We ran PBEsol on HSE06 geometries on an interstitial O atom neighboring an interstitial O atom in β-N$_4$Si$_3$ (P6$_3$/m) (charge -1, spin 1/2, about C1 symmetry, nucleus: N with 1 N at 1.36 Å and 2 Si at 1.73 to 1.75 Å, 1.36 Å from the atom with the most spin) and found that its isotropic hyperfine parameter A$_{iso}$ of ¹⁴N is -2.72 MHz, its ¹⁴N anisotropic hyperfine constant b (A∥ = a + 2b) is 5.41 MHz and its Voronoi spin population of the atom is 0.104 electrons.